Crystal; Space group; System; Method; Lowest optical phonon at the zone centre (negative if imaginary) [cm⁻¹]
hexagonal AlV₆SiC₄; P6̄m2; -; PET-MAD-S 1.6 (machine-learned potential); 85.03
Li2RuAl; F-43m; -; PET-MAD-S 1.6 (machine-learned potential); 237.0
trigonal Ge₅Si; P3̄m1; (0001) plane strained biaxially by -1%; Tersoff (force field); 54.79
SrNaIn2; Fm-3m; -2.4% uniaxial strain along [110]; PET-OMat-S (machine-learned potential); 56.80
rhombohedral AlYO₃; R3̄c; (0001) plane strained biaxially by +1.5%; SevenNet-0+D3(BJ) (machine-learned potential); 20.42
trigonal Se; P3₁21; (0001) plane strained biaxially by +2%; PBE+D3(BJ); 120.5
orthorhombic NiMgF₄; Cmmm; -; DFT-PBEsol; 72.45
Y2Ni3AsCl; R3m; -; MACE-MPA-0 (machine-learned potential); 59.06